Calculated properties

monoclinic CoAl$_2$Cl$_8$ (space group C2/c) | r2SCAN+U+rVV10 | phonon cut-off frequency ν$_{max}$: 575 cm⁻¹ | maximum longitudinal phonon frequency at the Gamma point: 575 cm⁻¹ | average phonon frequency: 212 cm⁻¹ | θ$_D$ (from mean phonon frequency): 406 K | largest phonon band gap: 87 cm⁻¹ | zero-point energy correction: 39.4 meV per atom